Calculated properties

Compound  Symmetry  Functional  Static k value
GeB2O5  P3221  r2SCAN  4.6